DFT results

IrCo2Ga3 (P4/mmm), neutral Ir vacancy, 24-atom cell, from the pure elements
functional: PBEsol
defect formation energy: 0.73 eV

ordered Ga1.5Al0.5O3 (Cm, no. 8), neutral vacant O site (site 5 of 6), pure-element reservoirs, 30-atom supercell
functional: MACE-MPA-0 (machine-learned potential)
defect formation energy: 5.79 eV

CaBe2Ge2 (P4/nmm, no. 129), neutral Ge on the Be site (5-fold site), pure-element reservoirs, 30-atom supercell
functional: PBE
defect formation energy: 1.26 eV

BiSbTe3 (C2/m, no. 12), neutral Bi on the Sb site, pure-element reservoirs, 30-atom supercell
functional: LDA
remark: doubtful: it includes the strain energy of another functional's geometry
defect formation energy: -0.27 eV

NbVGa6 (C2/m), neutral Ga vacancy (next to 8 Ga, 3 Nb and 1 V), 24-atom cell, from the pure elements
functional: LDA
remark: doubtful: it includes the strain energy of another functional's geometry
defect formation energy: 1.59 eV

Ga2AlN3 (P63mc, no. 186), neutral interstitial H atom, pure-element reservoirs, 48-atom supercell
functional: MACE-MPA-0 (machine-learned potential)
defect formation energy: 1.21 eV

SnSi5C6 (Cm, no. 8), neutral vacant Si site (site 1 of 5), pure-element reservoirs, 36-atom supercell
functional: revPBE
remark: doubtful: it includes the strain energy of another functional's geometry
defect formation energy: 6.35 eV

t-tellurium, neutral interstitial H atom, pure-element reservoirs, 27-atom supercell
functional: r2SCAN+D4
remark: doubtful: it includes the strain energy of another functional's geometry
defect formation energy: 1.13 eV

antifluorite diberyllium boride (Fm-3m, no. 225), neutral vacant B site, supercell of 48 atoms, under beryllium-rich conditions
functional: PET-OMAD-S (machine-learned potential)
defect formation energy: 0.69 eV

Pb3Sn2S5 (C2/m), neutral Pb vacancy (site 2 of 2), 30-atom cell, from the pure elements
functional: PBEsol
remark: doubtful
defect formation energy: 1.09 eV

SrCd2PSb (P3m1, no. 156), neutral Sb on the Cd site (4-fold site), pure-element reservoirs, 30-atom supercell
functional: PBEsol
defect formation energy: 1.77 eV

YSc3In2N6 (Pmm2, no. 25), neutral interstitial N, pure-element reservoirs, 24-atom supercell
functional: PET-OMat-S (machine-learned potential)
defect formation energy: 2.37 eV